Simulation summary

| Compound | Space group | Case | Functional | Remark | Result |
|---|---|---|---|---|---|
| amorphous In-Ga-Zn oxide (In:Ga:Zn = 5:1:6) | - | O atom (of a hydroxyl; neighbours In at 2.18 Å (which has 5 O), In at 2.26 Å (6 O), In at 2.26 Å (6 O); H at 1.032 Å; 1.03 Å from the defect) at interstitial H (charge +1; as a hydroxyl; nearest metals In at 2.4 Å, Zn at 2.5 Å, In at 2.6 Å, In at 2.7 Å and In at 3.0 Å) | r²SCAN ΔSCF | a learned potential made the glass; without the cell's charged background, about 0.2 eV higher per unit of positive charge | O 1s core-level shift (CLS) from the mean O binding energy in the pristine film 0.79 eV |
| F diffusion along the coincidence interface of Cu(111) with β-Si3N4(0001) | - | matched at 9:1 surface cells, rotated by 0°, Si3N4 strained by -0.3% and -0.3% | DFT (r2SCAN) | this method missed its lab check; an idealized interface | E_seg relative to the most stable bulk Cu site (negative = bound) -2.51 eV |
| aqueous-phase ligand substitution [Ba(H2O)9]²⁺ + Cl⁻ → [BaCl(H2O)7]⁺ + 2 H2O | - | - | PBE0-D3(BJ)/SMD//B3LYP-D4 with no outer waters | the same calculation in ωB97M-V/SMD missed its lab check; the method's mean absolute error on like measurements is 10.0 log units | log K for binding at 25 °C 6.2 |
| anatase (TiO2) | - | Y–Mg complex (YTi–MgTi), in its lowest form at each charge | hybrid DFT (HSE06) | an unsure charge correction; the pair may not be bound; its two charges lie on unlike sites or axes; not checked against measurements | CTL (-1/-3) referenced to the valence band edge, cell volume changed hydrostatically by +1.5% 1.506 eV; CTL (-1/-3) referenced to the valence band edge, +2% in-plane biaxial strain on (001) 1.335 eV; defect level E(-1/-3) − E_v in the most stable orientation, uniaxially stressed along [100] to +1% strain 1.464 eV |
| the gas-phase protolysis Ti(CH3)Cl3 + CH3CH(CH3)OH → Ti(CH3CH(CH3)O)(CH3)Cl2 + HCl | - | - | ωB97X-D3(BJ) | - | newly formed Ti–O bond distance in product 1 1.73 Å; MBO of the newly formed Ti–O bond in product 1 1.15; Hirshfeld atomic charge of titanium in product 1 0.49 e; distance between the newly bonded H and Cl atoms in the second product 1.28 Å; Mayer's bond order for the new hydrogen-chlorine bond in the second-listed product 0.99 |
| aqueous cleavage of the Si-O bond of Si(CF3)(OH)2-OSiH3 (a cluster model of a low-k film or a silane's monolayer) by HF with H3O⁺ | - | 3 further explicit waters, etchant at 1 mol/L, its parts already together, associative path | ωB97M-V/SMD//B3LYP-D4 | this method missed its lab check; the change with temperature is unreliable | maximum Gibbs energy rise from the reactants or any minimum to a later transition state at 80 °C 48.9 kJ/mol; base-10 logarithm of the per-bond Eyring rate in s⁻¹ at 80 °C and a pre-associated etchant concentration of 1 mol L⁻¹ 5.6 |
| hydroxylated (-111) face of monoclinic-phase HfO2 bearing 2.3 terminal and 2.3 bridging OH groups per square nanometer | - | Ta atom (in C12H29N3Ta; bonded to 3 N, and to 2 O of the surface) of the adsorbed product of the step O-H* + Ta(NtBu)(NEt2)3 → O-Ta(NtBu)(NEt2)2* + HNEt2, coverage 0.76 per nm² | r²SCAN on r²SCAN+rVV10 geometries | the product may have lower forms | ground-state Bader charge of Ta 2.60 e; Ta Bader charge (core-hole state, incl. hole charge) 2.36 e; extra electrons in the adsorbate's Bader volumes with the core hole relative to the ground state (overestimate of charge transfer) 0.43 |
| MoC | P-6m2 | Ag on Mo's site | optB86b-vdW on r²SCAN geometries | not checked against measurements | dissolution energy of Ag with elemental bulk Ag and Mo as reference states 5.08 eV |
| 4H-SiC | P63mc | Rh on Si's site, 4H polytype, charge -1, spin 1, on the hexagonal site of Si, about Cs symmetry | hybrid DFT (HSE06) | the ground state is unsure | spin population summed over all C atoms 0.75 electrons; spin population summed over all Rh atoms 0.92 electrons; spin population summed over all Si atoms 0.32 electrons |
| AlN | - | Pt incorporated on the Al sublattice (PtAl), charge 0, spin 3/2, about C3v symmetry, nucleus: N with 3 Al at 1.87 to 1.88 Å and 1 Pt at 2.09 Å, 2.09 Å from the atom with the most spin, mean of 3 alike | DD-PBE0 on HSE06 geometries | - | isotropic hyperfine parameter A_iso of ¹⁴N 7.39 MHz; ¹⁴N dipolar HFCC A_dip (A∥ = A_iso + 2A_dip) 3.13 MHz; C_Q(¹⁴N) 2.55 MHz; Voronoi spin population of the atom 0.293 electrons |
| SiO2 on (111) silicon (model 2) | - | Si atom (bonded to 1 O at 1.55 Å and 3 Si at 2.36 to 2.41 Å; 1.5 Å from the defect's centre; 0.7 Å into the Si from the interface) at an O dangling bond (backed by one Si) (charge -1; 0.8 Å into the amorphous SiO2 from the interface) in a stack | HSE06 ΔSCF | atoms' shifts narrowly missed their lab check; one small model of the interface; the frozen core made Si's shifts 12% too large in test molecules | ΔBE(Si 2p) vs. the interior mean of defect-free Si -0.82 eV |
| clean wurtzite ZnO(10-10) | - | band of the Mo-O stretch of O bonded to Mo (one mode per cell) at the reacting site after the step MoO2Cl2 → MoO2Cl* + Cl*, 1.3 nm² cell | rev-vdW-DF2 | not checked against measurements; the product may have lower forms | I_IR per cell (E ⊥ surface) 50 km/mol |
| interstitial H in amorphous In-Ga-Zn oxide (In:Ga:Zn = 2:1:2) | - | - | DFT (r2SCAN) | a learned potential made the glass; the activation energy is too high, to judge by measurements | SD across samples of the long-range migration barrier (from the deepest site), charge +1 0.16 eV |
| gaseous Si(OMe) | - | name: methoxosilicon | G0W0@ωB97X-D3(BJ)//ωB97X-D3(BJ) | not checked against measurements | E_B of occupied level 1 (numbered from the HOMO, degenerate levels grouped) 6.9 eV; E_B of occupied level 2 (numbered from the HOMO, degenerate levels grouped) 10.8 eV; E_B of occupied level 3 (numbered from the HOMO, degenerate levels grouped) 11.6 eV; E_B of occupied level 4 (numbered from the HOMO, degenerate levels grouped) 11.9 eV; E_B of occupied level 5 (numbered from the HOMO, degenerate levels grouped) 12.7 eV; E_B of occupied level 6 (numbered from the HOMO, degenerate levels grouped) 13.2 eV |
| the aqueous cleavage of the Si-O bond of SiF3-OSiH3 (a cluster model of SiO2) by HF2⁻ | - | 2 further explicit waters, etchant at 1 mol/L, associative path | LC-ωPBE-D3(BJ)/SMD//B3LYP-D4 | this method missed its lab check | Gibbs energy change ΔG for forming the prereaction complex from the separated reactants at 25 °C 27.2 kJ/mol; free energy of intermediate 1 (adduct) at 25 °C with respect to the separated reactants -15.1 kJ/mol; free energy of the second transition state (Si–F bond formation and hydrogen transfer) with respect to the isolated reactants at 25 °C 2.5 kJ/mol; second-intermediate free energy referenced to the free reactants (adduct, 25 °C) -7.0 kJ/mol; Gibbs free energy change at 25 °C from the separated reactants to the third transition state (2 H transfers) -3.5 kJ/mol; relative Gibbs energy of intermediate 3 (adduct, 25 °C, separated reactants = 0) -36.2 kJ/mol |
| splitting of adsorbed CH3O into adsorbed CH3 and one oxygen adatom on the silicon-terminated (210) face of HfSi (axis lengths b < c < a) | - | - | optB88-vdW//rev-vdW-DF2 | the same calculation in rev-vdW-DF2 missed its lab check; a structure isn't fully relaxed | forward activation barrier from the adsorbed reactant 1.32 eV |
| Zn,Mo-codoped polar orthorhombic ZrO2 (Pca2₁) with 3.12% Zn and 3.12% Mo on the cation sites | - | stress-free, one quasi-random Zr30ZnMoO64 cell, uniform polarization reversal with the polar and spacer layers swapping roles | r²SCAN+rVV10 | not checked against measurements | end-point energy difference of the switching path (final minus initial) at fixed dopant arrangement -1.3 meV per formula unit; c-axis spontaneous polarization, half the polarization change on switching 52.2 μC cm⁻² |
| cubic GaAl3P4 | P-43m | I incorporated on the P sublattice (IP), an ordered alloy | r²SCAN with HSE06 band edges | - | (2+/0) charge transition level above the VBM 1.81 eV; (2+/0) charge transition level below the CBM 0.50 eV |
| third intermediate in the aqueous oxidation of the Ge-Si bond of Ge(OH)3-SiH3 (a cluster model of SiGe) by peracetic acid with HF | - | 3 further explicit waters, etchant at 1 mol/L, its parts already together, multistep oxidation; at this point: with the bond whole | B3LYP-D4/C-PCM | - | germanium–silicon separation along the bond to the leaving group 2.460 Å |
| amorphous In-Ga-Zn-O (In:Ga:Zn = 5:1:3) | - | O atom (bonded to 4 In and 1 Zn at 2.14 to 2.51 Å), defect-free, quenched sample 6 | DFT (r2SCAN) | such values missed their lab check; a learned potential made the glass | ¹⁷O NMR quadrupolar coupling parameter C_Q 3.17 MHz; quadrupole asymmetry parameter η 0.33 |
| Si | - | H–Ag complex (H_i–Ag_Si), charge 0, spin 1, about C3v symmetry | r²SCAN on HSE06 geometries | not fully relaxed | spin population summed over all Ag atoms 0.25 electrons; spin population summed over all H atoms 0.04 electrons; spin population summed over all Si atoms 1.72 electrons |
| polar o-Hf0.5Zr0.5O2 co-doped with cation-site Y (6.25%) and anion-site H (3.12%) | - | stress-free, one quasi-random Hf15Zr15Y2O62H2 cell | hybrid DFT (HSE06) | not checked against measurements | cell parameter a 5.263 Å; b lattice parameter 5.059 Å; lattice parameter c 5.092 Å |
| GaP (F-43m) with a substitutional magnesium concentration of 1.5×10²¹ cm⁻³ (6.25% of the gallium sublattice) | - | periodic array of neutral dopants, at the undoped r2SCAN lattice, no spin-orbit coupling | LAK on r²SCAN geometries | not checked against measurements | E_V − E_F 0.281 eV; E_CBM − E_F 2.535 eV |
| Ga vacancy containing 3 extra H near the interface of an amorphous SiO2 film on amorphous InGaZnO4 | - | 2.6 Å into the amorphous InGaZnO4 from interface 1 | hybrid DFT (HSE06) | one site in one model | net magnetic moment (spin only) in charge state +2 0.00 Bohr magnetons |
| Al-site Mo at the [001] symmetric tilt Σ5 (310) boundary in the L1₂ intermetallic Al3Sc | - | substituting for Al 2.2 Å from the boundary plane, one solute atom per 1.06 nm² | DFT (r2SCAN) | not checked against measurements | segregation energy E_seg (zero: solute substituting in bulk Al3Sc, negative: bound) -0.22 eV |
| Si(OEt)4 adsorbed on α-cristobalite SiO2(101) with 4.9 F per nm² | - | coverage 0.61 per nm², intact | r²SCAN+rVV10 | not checked against measurements | E_slab+ads − E_slab − E_ads,free -0.73 eV |
| zinc-blende GeSi | F-43m | W incorporated on the Ge sublattice (WGe), ordered model, charge -2, no free-carrier scattering | r²SCAN + T-matrix and Boltzmann transport | this method missed its lab check on dopants that give free carriers; the real, disordered material conducts heat much less well | κ_ph (T = 300 K, n_def = 1 × 10¹⁷ cm⁻³) 127 W/(m K); phonon thermal conductivity at 300 K and a defect density of 1 × 10¹⁸ cm⁻³ 121 W/(m K); phonon contribution to the thermal conductivity at 300 K with 1 × 10¹⁹ defects per cm³ 90.5 W/(m K); lattice thermal conductivity κ_L (300 K, 1e20 defects/cm³) 42.3 W/(m K); lattice thermal conductivity κ_L (300 K, 1e21 defects/cm³) 14.3 W/(m K) |
| amorphous In-Ga-Zn oxide (In:Ga:Zn = 1:3:2) | - | O atom (neighbours Ga at 1.85 Å (which has 4 O), Ga at 1.90 Å (4 O), Zn at 1.92 Å (4 O); 2.28 Å from the defect) at an O vacancy (charge 0; the missing O was bonded to 1 In, 1 Ga and 2 Zn; nearest metals In at 1.5 Å, Zn at 1.8 Å, Ga at 2.0 Å, Zn at 2.5 Å and Ga at 3.6 Å) | DFT (r2SCAN) | such values missed their lab check; a learned potential made the glass | ¹⁷O NMR quadrupolar coupling parameter C_Q 5.18 MHz; quadrupole asymmetry parameter η 0.59 |
| reaction RuCp2* → Ru(cyclo[CCHCHCHCH])(Cp)* + H* on Ru(0001) precovered with 3.8 CO per nm² | - | 1.59 nm² cell | optB88-vdW//rev-vdW-DF2 | the same calculation in rev-vdW-DF2 missed its lab check on clean surfaces' barriers; any barrier to entering the layer is left out | transition-state energy referenced to the vapor-phase reactant -1.10 eV |
| RuCp2 adsorbed on bare α-Al2O3(1-102) | - | coverage 0.82 per nm², intact | r²SCAN+rVV10 | - | Bader charge on the adsorbate (net, positive for electron loss) -0.02 e; adsorption-induced vacuum level shift -0.26 eV |
| β-Ga2O3 | C2/m | Li–Ca complex (Li_i–Ca_Ga), in its lowest form at each charge | hybrid DFT (HSE06) | not checked against measurements | (+/0) charge transition level above the VBM 0.50 eV; pressure coefficient of the (+1/0) charge transition level with respect to the valence band edge -6 meV/GPa; d[E_C − ε(+1/0)]/dP 52 meV/GPa |
| O vacancy with added S near the amorphous HfO2/amorphous In2O3 interface | - | 0.0 Å into the amorphous HfO2 from interface 1 | hybrid DFT (HSE06) | one site in one model; this method missed its lab check | isotropic S-33 hyperfine coupling constant of the atom with the largest spin density, charge state +1 84.7 MHz |